DFT results

monoclinic-phase HfO2(-111) with no adsorbates, reaction HfCl3* → HfCl2* + Cl* (further dissociation; following HfCl4 → HfCl3* + Cl*; the grafted Hf is bonded to two O of the surface), 1.31 nm² supercell | RPBE//r2SCAN+rVV10 (remark: not checked against measurements) | activation barrier (from the start of the path) 0.62 eV | reverse barrier 0.01 eV | overall barrier (largest rise from any state to a later one) 0.71 eV
clean GaP (110) facet, reaction Mg(C5H5)2(g) → MgC5H5* + C5H5* (dissociative adsorption; MgC5H5 goes to the P atom and C5H5 to the Ga atom) at two bonded surface atoms (bare Ga and bare P), 1.25 nm² supercell | r2SCAN+rVV10 | length of the new Mg-P bond in the product 2.57 Å | length of the new C-Ga bond in the product 2.05 Å
t-HfO2:Ca (P42/nmc) with 3.12% Ca on the cation sublattice and 1.56% charge-compensating V_O on the O sublattice, relaxed lattice parameters and positions (zero stress), one Hf31CaO63 SQS, no configurational averaging | DFT-LDA (remark: the same calculation in r2SCAN+rVV10 missed its lab check; linear only in small fields; functionals disagree widely) | mean static permittivity (at fixed strain) 58.1 | lowest principal static permittivity (at fixed strain) 20.0 | middle principal static permittivity (at fixed strain) 66.6 | highest principal static permittivity (at fixed strain) 87.9
3C-SiC (F-43m) with P on 3.12% of the Si sites (1.5×10²¹ cm⁻³), periodic array of neutral dopants, at the undoped r2SCAN lattice, no spin-orbit coupling | LAK on r2SCAN geometries (remark: the same calculation in HSE06 missed its lab check) | optical effective mass (undoped host with as many electrons in rigid bands) 0.379 m_e | unscreened plasma energy (undoped host with as many electrons in rigid bands) 2.34 eV
diamond cubic Si (Fd-3m), Mn on Si's site, net spin 2 μB at charge +1 and 3 μB at charge 0 | r²SCAN (remark: may be a broken-symmetry spin state) | mass-weighted displacement ΔQ between the charge states (+1/0) 1.39 amu^½ Å | largest displacement of an atom between the charge states (+1/0) 0.08 Å
bare ruthenium(0001), reaction [C6H6N]* + Ru(cymene)(chd) → [C6H6N]Ru(cymene)* + chd (Ru(cymene)(chd) = (1,3-cyclohexadiene)(p-cymene)ruthenium) at a full inhibitor layer of aniline (bound by aniline → C6H6N* + ½ H2; 1.9 per nm²), in-plane cell area 1.57 nm², pressure of the gas 10 Pa | transition-state theory on rev-vdW-DF2//r2SCAN+rVV10 (remark: not checked against measurements; from a constrained structure, not a true saddle; with estimated vibrations) | log10 of the rate constant of the reaction from the adsorbed state in s⁻¹ (250 °C) -8.3
α-cristobalite SiO2(101) with 4.9 single silanols per nm², reaction O-SiH(NMe2)2* + O → O-SiH(NMe2)(NMeCH2)* + OH (hydrogen abstraction by a radical; following O-H* + SiH(NMe2)3 → O-SiH(NMe2)2* + HNMe2; the grafted Si is bonded to one O of the surface), 1.63 nm² cell | rev-vdW-DF2//r2SCAN+rVV10 (remark: not checked against measurements) | reaction energy (from the separated reactants to the separated products) -0.65 eV | reaction energy (from the separated reactants to the separated products, at the best site found) -0.72 eV
2H-tungsten diselenide, Cl substituting for Se (ClSe) | r2SCAN+rVV10 with HSE06 band edges (remark: a further charge may be stable; this method missed its lab check) | highest stable charge 1 e | lowest stable charge 0.00 e
α-Al2O3 (R-3c), C on O's site next to Si on Al's site, charge -1, atom: Si with 1 C at 1.72 Å and 5 O at 1.80 to 2.06 Å, part of the defect | r²SCAN | Bader charge of Si (ground state) 3.02 e
the aqueous cleavage of the Al-O bond of Al(OH)2(H2O)-OAl(OH)2(H2O) (a cluster model of Al2O3) by OH⁻, 3 further explicit waters, etchant at 1 mol/L, hydrolysis | ωB97M-V/SMD//B3LYP-D4 (remark: this method missed its lab check; includes the metal's uptake of water; the metal may hold too few waters; forms with a further bridge, which can be much lower, were left out) | Gibbs energy of the reactant complex relative to the separated reactants (25 °C) -61.3 kJ/mol | Gibbs energy of the transition state relative to the separated reactants (Al-O breaks, 25 °C) -32.4 kJ/mol | Gibbs energy of the product complex relative to the separated reactants (25 °C) -47.8 kJ/mol
O-site N dopant in amorphous InGaZnO (In/Ga/Zn = 4/1/1), O site, originally CN = 4 with r(O–In) = 2.14, 2.18, 2.24, 2.40 Å | HSE (remark: a learned potential made the glass; not checked against measurements, and a related check on crystals missed; the RPA puts such levels lower in energy; one site in one model) | transition level below conduction band (+1/-1) 0.59 eV
disilicon dinitride oxide (Cmc21), Ti substituting for Si (TiSi), charge -1, spin 1/2, about C1 symmetry, nucleus: Si with 1 O at 1.63 Å and 3 N at 1.67 to 1.74 Å, 3.01 Å from the atom with the most spin | DD-PBE0 on HSE06 geometries (remark: the isotropic part lacks core polarization) | isotropic ²⁹Si hyperfine coupling a -29.4 MHz | axial ²⁹Si hyperfine coupling b (A∥ = a + 2b) -1.48 MHz
unmodified WO3(001) in the monoclinic phase, ordered monolayer of the carboxylic acid C19H38O2 (R-COOH → RCOO* + H*, R = octadecyl, H* on a surface anion), Γ = 3.69 molecules nm⁻², 2/cell | optB88-vdW on rev-vdW-DF2 geometries (remark: not checked against measurements; protons moved, so the layer isn't quite the equation's product) | reaction energy per molecule (from the uncoated surface and the gas, negative if favourable) -3.50 eV
Ag2ScAl (Fm-3m), geometry optimized at the r²SCAN level | r²SCAN | product ρλ of resistivity and mean free path (constant mean free path) 14.2 ×10⁻¹⁶ Ω m²
beta-Si3N4 (P63/m), C on Si's site next to P on Si's site, charge +1, atom: C with 3 N at 1.38 to 1.41 Å, part of the defect | r²SCAN | Bader charge of C (ground state) 1.56 e
pair of neutral V and Cd atoms in vacuum, zero of energy at infinitely separated atoms, lowest electronic state obtained | scalar-relativistic PBE0 (remark: not checked against measurements) | interaction energy (0.6 Å apart) 1022.5 eV | interaction energy (0.7 Å apart) 575.5 eV | interaction energy (0.8 Å apart) 342.3 eV | interaction energy (0.9 Å apart) 214.2 eV | interaction energy (1 Å apart) 138.8 eV | interaction energy (1.1 Å apart) 92.04 eV
4H-silicon carbide, Ni substituting for C (NiC), 1×10²⁰ cm⁻³ neutral defects on carbon k sites in 4H, relaxation time approximation at 300 K | HSE06 (partly with r2SCAN force constants) + T-matrix and Boltzmann transport (remark: the same calculation in r2SCAN missed its lab check; from a small supercell, whose images affect the defect strongly) | phonon frequency (below which 50% of the heat is carried) 2.4 THz | phonon mean free path (below which 50% of the heat is carried) 910 nm
reaction Zn(C2H5)(acac)* → Zn(acac)* + C2H5* on Cu(111), acac: acetylacetonate | rev-vdW-DF2 | Zn-C distance in the transition state (breaking bond) 2.73 Å | magnitude of the transition state's imaginary frequency (rigid slab) 77 cm-1 | net Bader charge on the adsorbate in the transition state -0.07 e | zero-point correction to the forward barrier 0.00 eV
Al(N(CH3)2)2Cp adsorbate on the (110) face of NiAl terminated by aluminum and nickel | detailed balance with unit sticking on r2SCAN+rVV10//rev-vdW-DF2 (remark: the same calculation in rev-vdW-DF2 missed its lab check on binding energies) | log10 of the desorption rate constant in s⁻¹ (200 °C) -6.7 | log10 of the desorption rate constant in s⁻¹ (300 °C) -1.9 | log10 of the desorption rate constant in s⁻¹ (400 °C) 1.4
(110) face of bare molybdenum, ordered monolayer of the phosphonic acid C6H7O3P (R-PO(OH)2 → RPO3* + H2, R = phenyl), Γ = 4.77 molecules nm⁻², 2/cell | BEEF-vdW on rev-vdW-DF2 geometries (remark: this kind of calculation missed its lab check; such changes were mostly too negative) | change in work function on coating -1.96 eV
hafnium disilicide (Cmcm), 0.2 atomic percent excess hafnium | RPBE + transition-state theory with r2SCAN vibrations (remark: the same calculation in r2SCAN missed its lab check on diffusion in compounds; a lower path may exist) | Arrhenius activation energy at 300 °C of the net-transport (not tracer) diffusivity of Hf (along b) 3.38 eV | log10 of the net-transport (not tracer) diffusivity of Hf in cm²/s at 100 °C (along b) -51.9 | log10 of the net-transport (not tracer) diffusivity of Hf in cm²/s at 300 °C (along b) -36.0 | log10 of the net-transport (not tracer) diffusivity of Hf in cm²/s at 400 °C (along b) -31.5
near-interfacial V_O in an amorphous HfO2/InGa3Zn2O8 bilayer, both layers amorphous, 0.7 Å into the amorphous InGa3Zn2O8 from interface 1, total charge +2, reaction: H in the O vacancy + H on a nearby anion → the vacancy + H2 | HSE (remark: one path at one site in one model; the H2 is bound to the site; the end is hardly a minimum; not checked against measurements) | reverse barrier 0.02 eV
interstitial H in amorphous In-Zn oxide (In:Zn = 2:1), 168-atom sample no. 2 | DD-PBE0 + transition-state theory with r2SCAN prefactors (remark: a learned potential made the glass; the activation energy is too high, to judge by measurements) | log10 of the defect's diffusivity in cm²/s (charge +1, at 100 °C) -19.1 | log10 of the defect's diffusivity in cm²/s (charge +1, at 200 °C) -15.1 | log10 of the defect's diffusivity in cm²/s (charge +1, at 300 °C) -12.6 | log10 of the defect's diffusivity in cm²/s (charge +1, at 400 °C) -10.9
3-layer stack of H-MoTe2 in AbA BcB AbA stacking, planes listed from the bottom, A/B/C for anions, doped via symmetric top and back gates, Fermi-Dirac smearing of 300 K, coordinates frozen, lower vacuum potential subtracted from upper, both extrapolated to halfway between the outermost atoms | rev-vdW-DF2 (remark: the same calculation in r2SCAN+rVV10 missed its lab check) | electrostatic potential step with 3×10¹³ electrons per cm² 0.0 mV